low-density amorphous InGaZnO4 (5.53 g/cm³), Zn atom (with a share of the trapped electrons; neighbours O at 1.96, 2.06 and 2.12 Å; nearest metal Ga at 2.55 Å; 1.65 Å from the defect) at an O vacancy (charge 0; the missing O was bonded to 2 In, 1 Ga and 1 Zn; nearest metals Ga at 1.4 Å, Zn at 1.6 Å, In at 2.5 Å, In at 2.9 Å and Ga at 3.1 Å)
functional: r2SCAN meta-GGA
remark: a learned potential made the glass
sphere-projected s population difference for the same atom (defective minus defect-free): 0.05